Relaxed structures from a DFT study of InMe3 adsorbed on InP(100)-(2×2), ending in P dimers with one H each

They can include metastable forms and reference structures, such as a clean host or a free molecule. Learned potentials proposed many of the starting structures, and made any amorphous part.

A slab (C3H17In33P40), relaxed in r2SCAN+rVV10 with the first 36 atoms held:
93
Lattice="11.7716 0 0 0 11.7716 0 0 0 35" pbc="T T F"
H 9.888 3.954 5
H 4.827 4.875 5
H 4.002 9.84 5
H 10.713 10.761 5
P 0.841 0.858 5.992
P 7.988 2.084 5.992
P 6.727 6.744 5.992
P 2.102 7.97 5.992
P 9.548 3.659 6.342
P 5.167 5.169 6.342
P 3.662 9.545 6.342
P 11.052 11.055 6.342
In 8.865 0.208 7.516
In 11.735 2.735 7.516
In 6.096 2.969 7.502
In 8.619 5.86 7.502
In 2.979 6.093 7.516
In 5.849 8.621 7.516
In 0.21 8.854 7.502
In 2.733 11.746 7.502
P 4.414 1.472 8.81
P 10.3 7.357 8.81
P 1.472 4.414 8.851
P 7.357 10.3 8.851
P 7.357 4.414 9.139
P 1.472 10.3 9.139
P 10.3 1.472 9.177
P 4.414 7.357 9.177
In 0 0 10.48
In 5.886 0 10.48
In 2.943 2.943 10.48
In 8.829 2.943 10.48
In 0 5.886 10.48
In 5.886 5.886 10.48
In 2.943 8.829 10.48
In 8.829 8.829 10.48
P 1.538 1.422 11.949
P 4.469 4.342 11.947
P 10.347 10.235 11.946
P 4.361 10.372 11.944
P 7.29 1.525 11.964
P 10.248 4.481 11.952
P 7.433 7.301 11.951
P 1.398 7.413 11.959
In 2.932 5.863 13.245
In 5.906 8.854 13.236
In 11.77 2.948 13.255
In 8.828 11.76 13.266
In 2.964 0.015 13.577
In 5.858 2.938 13.596
In 8.853 5.893 13.591
In 11.742 8.831 13.586
P 10.332 1.441 14.649
P 4.436 7.347 14.594
P 1.469 4.405 14.658
P 7.353 10.303 14.667
P 7.364 4.412 15.136
P 1.464 10.321 15.111
P 4.402 1.473 15.181
P 10.283 7.376 15.182
In 8.897 2.678 16.335
In 0.184 5.783 16.344
In 5.836 6.149 16.337
In 3.045 8.637 16.271
In 11.716 0.22 16.431
In 2.669 2.992 16.385
In 8.565 8.912 16.404
In 6.125 11.712 16.378
P 11.03 3.654 17.549
P 3.692 5.151 17.516
P 5.153 9.548 17.535
P 9.521 11.076 17.563
P 2.131 6.727 17.711
P 7.963 0.871 17.894
P 0.828 2.107 17.933
P 6.705 7.981 17.907
H 0.383 9.567 18.127
H 1.925 10.351 18.564
H 10.694 4.009 18.877
H 3.979 4.91 18.881
H 4.765 9.84 18.864
H 9.838 10.757 18.903
C 1.043 9.837 18.959
H 0.511 10.533 19.611
H 10.831 6.866 19.824
In 1.56 7.986 20.078
H 4.281 7.728 20.403
C 11.57 6.822 20.628
H 0.066 5.778 20.798
C 3.477 7.952 21.108
H 11.102 7.207 21.536
H 3.683 8.924 21.558
H 3.491 7.198 21.895

A slab (C3H17In33P40), relaxed in r2SCAN+rVV10 with the first 36 atoms held:
93
Lattice="11.7716 0 0 0 11.7716 0 0 0 35" pbc="T T F"
H 9.888 3.954 5
H 4.827 4.875 5
H 4.002 9.84 5
H 10.713 10.761 5
P 0.841 0.858 5.992
P 7.988 2.084 5.992
P 6.727 6.744 5.992
P 2.102 7.97 5.992
P 9.548 3.659 6.342
P 5.167 5.169 6.342
P 3.662 9.545 6.342
P 11.052 11.055 6.342
In 8.865 0.208 7.516
In 11.735 2.735 7.516
In 6.096 2.969 7.502
In 8.619 5.86 7.502
In 2.979 6.093 7.516
In 5.849 8.621 7.516
In 0.21 8.854 7.502
In 2.733 11.746 7.502
P 4.414 1.472 8.81
P 10.3 7.357 8.81
P 1.472 4.414 8.851
P 7.357 10.3 8.851
P 7.357 4.414 9.139
P 1.472 10.3 9.139
P 10.3 1.472 9.177
P 4.414 7.357 9.177
In 0 0 10.48
In 5.886 0 10.48
In 2.943 2.943 10.48
In 8.829 2.943 10.48
In 0 5.886 10.48
In 5.886 5.886 10.48
In 2.943 8.829 10.48
In 8.829 8.829 10.48
P 10.246 4.487 11.947
P 1.405 7.407 11.95
P 10.354 10.229 11.945
P 4.367 10.366 11.946
P 1.544 1.416 11.959
P 7.281 1.529 11.951
P 4.467 4.348 11.952
P 7.425 7.304 11.964
In 0.011 2.966 13.245
In 8.808 11.747 13.235
In 2.945 5.881 13.256
In 5.886 8.841 13.265
In 5.861 2.936 13.591
In 8.856 5.892 13.596
In 11.751 8.814 13.578
In 2.973 11.77 13.587
P 10.278 1.482 14.593
P 4.382 7.389 14.65
P 1.474 4.424 14.659
P 7.361 10.297 14.667
P 7.35 4.417 15.136
P 1.479 10.281 15.112
P 4.431 1.454 15.183
P 10.312 7.357 15.181
In 11.669 0.194 16.271
In 8.878 2.681 16.336
In 2.758 3.047 16.346
In 5.817 6.152 16.335
In 0.273 5.839 16.384
In 2.999 8.611 16.432
In 8.589 8.89 16.379
In 6.15 11.689 16.402
P 11.022 3.68 17.515
P 3.684 5.178 17.55
P 9.561 11.053 17.535
P 5.194 9.527 17.564
P 0.809 2.104 17.713
P 8.009 0.849 17.906
P 2.113 6.724 17.933
P 6.751 7.959 17.894
H 2.568 11.058 18.14
H 1.03 10.255 18.558
H 10.734 3.924 18.879
H 4.02 4.825 18.878
H 4.876 9.845 18.904
H 9.948 10.764 18.865
C 1.903 10.776 18.964
H 2.436 10.082 19.617
H 3.836 1.995 19.915
In 1.345 0.841 20.088
H 10.39 1.119 20.361
C 3.072 2.027 20.695
H 2.784 3.067 20.858
C 11.174 0.846 21.071
H 10.945 11.625 21.462
H 3.515 1.648 21.617
H 11.149 1.556 21.897

A slab (C3H17In33P40), relaxed in r2SCAN+rVV10 with the first 36 atoms held:
93
Lattice="11.7716 0 0 0 11.7716 0 0 0 35" pbc="T T F"
H 9.888 3.954 5
H 4.827 4.875 5
H 4.002 9.84 5
H 10.713 10.761 5
P 0.841 0.858 5.992
P 7.988 2.084 5.992
P 6.727 6.744 5.992
P 2.102 7.97 5.992
P 9.548 3.659 6.342
P 5.167 5.169 6.342
P 3.662 9.545 6.342
P 11.052 11.055 6.342
In 8.865 0.208 7.516
In 11.735 2.735 7.516
In 6.096 2.969 7.502
In 8.619 5.86 7.502
In 2.979 6.093 7.516
In 5.849 8.621 7.516
In 0.21 8.854 7.502
In 2.733 11.746 7.502
P 4.414 1.472 8.81
P 10.3 7.357 8.81
P 1.472 4.414 8.851
P 7.357 10.3 8.851
P 7.357 4.414 9.139
P 1.472 10.3 9.139
P 10.3 1.472 9.177
P 4.414 7.357 9.177
In 0 0 10.48
In 5.886 0 10.48
In 2.943 2.943 10.48
In 8.829 2.943 10.48
In 0 5.886 10.48
In 5.886 5.886 10.48
In 2.943 8.829 10.48
In 8.829 8.829 10.48
P 10.246 4.486 11.947
P 1.405 7.406 11.95
P 10.354 10.229 11.945
P 4.367 10.366 11.946
P 1.545 1.416 11.959
P 7.283 1.527 11.952
P 4.468 4.346 11.951
P 7.426 7.303 11.964
In 0.011 2.965 13.245
In 8.81 11.747 13.238
In 2.946 5.879 13.255
In 5.888 8.842 13.264
In 5.863 2.936 13.592
In 8.856 5.89 13.596
In 11.751 8.813 13.576
In 2.974 11.77 13.587
P 10.283 1.479 14.598
P 4.386 7.386 14.645
P 1.474 4.422 14.659
P 7.359 10.3 14.668
P 7.353 4.415 15.138
P 1.479 10.279 15.108
P 4.431 1.454 15.184
P 10.312 7.355 15.182
In 11.674 0.19 16.277
In 8.881 2.679 16.339
In 2.758 3.044 16.348
In 5.818 6.151 16.334
In 0.275 5.836 16.384
In 3 8.605 16.424
In 8.586 8.887 16.375
In 6.148 11.69 16.407
P 11.03 3.674 17.518
P 3.684 5.178 17.545
P 9.56 11.05 17.534
P 5.19 9.528 17.563
P 0.817 2.097 17.724
P 8.01 0.847 17.909
P 2.115 6.725 17.93
P 6.747 7.961 17.893
H 2.537 10.961 18.069
H 0.966 10.318 18.615
H 10.74 3.92 18.881
H 4.024 4.824 18.871
H 4.867 9.852 18.901
C 1.914 10.753 18.945
H 9.947 10.754 18.863
H 4.1 1.913 19.294
H 2.425 10.015 19.569
In 1.656 0.89 20.052
C 3.565 1.938 20.249
H 3.416 2.98 20.538
H 10.794 0.875 20.816
H 4.201 1.464 20.999
C 11.712 1.082 21.368
H 11.644 2.087 21.786
H 0.013 0.371 22.192

A slab (C3H17In33P40), relaxed in r2SCAN+rVV10 with the first 36 atoms held:
93
Lattice="11.7716 0 0 0 11.7716 0 0 0 35" pbc="T T F"
H 9.888 3.954 5
H 4.827 4.875 5
H 4.002 9.84 5
H 10.713 10.761 5
P 0.841 0.858 5.992
P 7.988 2.084 5.992
P 6.727 6.744 5.992
P 2.102 7.97 5.992
P 9.548 3.659 6.342
P 5.167 5.169 6.342
P 3.662 9.545 6.342
P 11.052 11.055 6.342
In 8.865 0.208 7.516
In 11.735 2.735 7.516
In 6.096 2.969 7.502
In 8.619 5.86 7.502
In 2.979 6.093 7.516
In 5.849 8.621 7.516
In 0.21 8.854 7.502
In 2.733 11.746 7.502
P 4.414 1.472 8.81
P 10.3 7.357 8.81
P 1.472 4.414 8.851
P 7.357 10.3 8.851
P 7.357 4.414 9.139
P 1.472 10.3 9.139
P 10.3 1.472 9.177
P 4.414 7.357 9.177
In 0 0 10.48
In 5.886 0 10.48
In 2.943 2.943 10.48
In 8.829 2.943 10.48
In 0 5.886 10.48
In 5.886 5.886 10.48
In 2.943 8.829 10.48
In 8.829 8.829 10.48
P 4.463 4.35 11.944
P 10.248 4.485 11.95
P 10.356 10.228 11.948
P 4.362 10.367 11.947
P 1.54 1.418 11.95
P 7.288 1.525 11.957
P 7.429 7.304 11.953
P 1.401 7.411 11.964
In 0.02 2.97 13.248
In 5.893 8.841 13.248
In 8.821 11.75 13.247
In 2.933 5.864 13.261
In 2.96 0.004 13.581
In 5.855 2.94 13.579
In 8.857 5.902 13.589
In 11.743 8.822 13.6
P 10.314 1.466 14.607
P 4.425 7.348 14.626
P 1.486 4.4 14.68
P 7.362 10.29 14.661
P 7.346 4.429 15.117
P 1.471 10.302 15.141
P 4.396 1.479 15.155
P 10.299 7.358 15.196
In 11.715 0.266 16.35
In 8.932 2.757 16.294
In 3.01 8.572 16.34
In 6.07 11.681 16.336
In 2.703 2.998 16.425
In 0.263 5.82 16.382
In 5.819 6.133 16.375
In 8.561 8.885 16.394
P 11.054 3.661 17.538
P 5.153 9.541 17.538
P 9.559 11.057 17.542
P 3.667 5.174 17.552
P 7.991 0.86 17.737
P 0.828 2.091 17.916
P 2.111 6.744 17.898
P 6.711 7.98 17.917
H 4.805 2.214 18.167
H 7.394 4.309 18.37
H 10.678 3.963 18.867
H 4.014 4.865 18.888
H 4.813 9.88 18.869
H 9.845 10.805 18.905
H 4.575 0.705 19.081
C 4.839 1.762 19.164
C 7.482 4.148 19.451
H 4.085 2.253 19.783
H 8.503 4.386 19.754
H 6.812 4.861 19.939
In 6.872 2.096 19.957
H 7.407 11.715 21.574
C 7.646 1.003 21.66
H 8.728 1.116 21.728
H 7.204 1.38 22.584

A slab (C3H17In33P40), relaxed in r2SCAN+rVV10 with the first 36 atoms held:
93
Lattice="11.7716 0 0 0 11.7716 0 0 0 35" pbc="T T F"
H 9.888 3.954 5
H 4.827 4.875 5
H 4.002 9.84 5
H 10.713 10.761 5
P 0.841 0.858 5.992
P 7.988 2.084 5.992
P 6.727 6.744 5.992
P 2.102 7.97 5.992
P 9.548 3.659 6.342
P 5.167 5.169 6.342
P 3.662 9.545 6.342
P 11.052 11.055 6.342
In 8.865 0.208 7.516
In 11.735 2.735 7.516
In 6.096 2.969 7.502
In 8.619 5.86 7.502
In 2.979 6.093 7.516
In 5.849 8.621 7.516
In 0.21 8.854 7.502
In 2.733 11.746 7.502
P 4.414 1.472 8.81
P 10.3 7.357 8.81
P 1.472 4.414 8.851
P 7.357 10.3 8.851
P 7.357 4.414 9.139
P 1.472 10.3 9.139
P 10.3 1.472 9.177
P 4.414 7.357 9.177
In 0 0 10.48
In 5.886 0 10.48
In 2.943 2.943 10.48
In 8.829 2.943 10.48
In 0 5.886 10.48
In 5.886 5.886 10.48
In 2.943 8.829 10.48
In 8.829 8.829 10.48
P 7.281 1.532 11.948
P 10.357 10.227 11.94
P 4.371 10.344 11.949
P 1.53 1.444 11.956
P 4.464 4.349 11.957
P 10.273 4.474 11.95
P 7.402 7.314 11.955
P 1.406 7.407 11.963
In 8.818 11.754 13.224
In 0.057 3.01 13.306
In 2.933 5.869 13.269
In 5.851 8.802 13.303
In 2.974 0.017 13.54
In 8.842 5.888 13.541
In 5.861 2.934 13.598
In 11.744 8.821 13.585
P 10.301 1.483 14.585
P 7.348 10.301 14.635
P 4.395 7.295 14.726
P 1.536 4.438 14.774
P 4.413 1.432 15.144
P 7.393 4.413 15.097
P 10.251 7.362 15.128
P 1.466 10.347 15.078
In 11.699 0.27 16.305
In 8.896 2.686 16.31
In 3.02 8.694 16.326
In 8.557 8.899 16.346
In 0.135 5.811 16.367
In 5.837 6.029 16.417
In 6.143 11.708 16.351
In 2.798 2.988 16.454
P 11.046 3.628 17.538
P 5.187 9.545 17.538
P 9.546 11.066 17.5
P 4.234 4.608 17.845
P 7.992 0.858 17.865
P 0.839 2.074 17.871
P 1.575 7.275 17.871
P 6.732 7.971 17.873
H 11.606 9.013 17.856
H 5.124 3.732 18.519
C 0.387 8.483 18.635
H 9.892 10.755 18.837
H 10.703 3.939 18.875
H 4.843 9.854 18.875
H 0.927 9.214 19.239
H 11.447 7.96 19.276
In 2.915 5.937 19.709
H 1.289 3.745 20.154
H 5.097 7.567 20.191
C 1.495 4.646 20.73
C 4.19 7.352 20.755
H 0.561 5.186 20.894
H 3.644 8.281 20.922
H 1.903 4.36 21.7
H 4.467 6.937 21.725

A slab (C3H17In33P40), relaxed in r2SCAN+rVV10 with the first 36 atoms held:
93
Lattice="11.7716 0 0 0 11.7716 0 0 0 35" pbc="T T F"
H 9.888 3.954 5
H 4.827 4.875 5
H 4.002 9.84 5
H 10.713 10.761 5
P 0.841 0.858 5.992
P 7.988 2.084 5.992
P 6.727 6.744 5.992
P 2.102 7.97 5.992
P 9.548 3.659 6.342
P 5.167 5.169 6.342
P 3.662 9.545 6.342
P 11.052 11.055 6.342
In 8.865 0.208 7.516
In 11.735 2.735 7.516
In 6.096 2.969 7.502
In 8.619 5.86 7.502
In 2.979 6.093 7.516
In 5.849 8.621 7.516
In 0.21 8.854 7.502
In 2.733 11.746 7.502
P 4.414 1.472 8.81
P 10.3 7.357 8.81
P 1.472 4.414 8.851
P 7.357 10.3 8.851
P 7.357 4.414 9.139
P 1.472 10.3 9.139
P 10.3 1.472 9.177
P 4.414 7.357 9.177
In 0 0 10.48
In 5.886 0 10.48
In 2.943 2.943 10.48
In 8.829 2.943 10.48
In 0 5.886 10.48
In 5.886 5.886 10.48
In 2.943 8.829 10.48
In 8.829 8.829 10.48
P 1.548 1.411 11.949
P 4.458 4.372 11.949
P 10.244 4.487 11.939
P 7.298 1.499 11.957
P 7.423 7.308 11.963
P 1.427 7.401 11.955
P 10.327 10.241 11.95
P 4.365 10.365 11.956
In 0.01 2.961 13.222
In 2.978 5.912 13.304
In 5.896 8.846 13.268
In 8.772 11.706 13.306
In 5.856 2.928 13.54
In 11.757 8.826 13.541
In 2.969 0.009 13.597
In 8.857 5.893 13.585
P 10.299 1.462 14.585
P 1.479 4.414 14.635
P 4.434 7.42 14.726
P 7.293 10.276 14.774
P 4.417 1.511 15.144
P 7.365 4.369 15.078
P 10.349 7.352 15.129
P 1.436 10.3 15.096
In 11.705 0.257 16.307
In 8.902 2.674 16.307
In 2.686 3.007 16.348
In 0.271 5.816 16.348
In 5.811 6.022 16.326
In 2.992 8.684 16.418
In 8.692 8.902 16.368
In 6.033 11.728 16.455
P 11.053 3.65 17.503
P 3.641 5.171 17.533
P 9.555 11.086 17.532
H 8.993 5.701 17.84
P 4.595 10.108 17.845
P 7.991 0.87 17.873
P 0.837 2.086 17.863
P 2.096 6.743 17.875
P 7.255 7.439 17.875
H 3.704 10.984 18.515
C 8.448 6.228 18.626
H 10.708 3.96 18.841
H 3.986 4.858 18.869
H 9.9 10.775 18.869
H 7.914 5.495 19.233
H 9.166 6.748 19.262
In 5.91 8.781 19.714
H 7.619 10.917 20.117
H 3.769 7.088 20.157
C 7.321 10.075 20.739
C 4.623 7.382 20.764
H 5.194 6.493 21.039
H 8.209 9.503 21.02
H 4.26 7.851 21.679
H 6.86 10.457 21.651

The free adsorbate (C3H9In), relaxed in r2SCAN+rVV10:
13
C3H9In
In 0.005 -0.009 -0.002
C -0.376 1.688 -1.298
H -1.012 2.407 -0.777
H -0.909 1.371 -2.196
H 0.544 2.192 -1.59
C 1.972 -0.28 0.87
H 1.965 -1.016 1.672
H 2.355 0.666 1.256
H 2.663 -0.621 0.096
C -1.589 -1.417 0.424
H -1.197 -2.427 0.548
H -2.078 -1.134 1.36
H -2.343 -1.419 -0.362
